{"formula": "tetragonal GeO2", "case": "neutral Li interstitial, 24-atom cell", "xc": "DFT-PBE", "maximum host-atom displacement [Å]": 0.115}